Compound & Symmetry & Functional & Remark & Mixing enthalpy with respect to Pmma MoPt and Pmma WPt [meV per atom] \\
\hline
MoWPt$_{2}$ & #12 & AM05 & doubtful: it includes the strain energy of another functional's geometry & -3.559 \\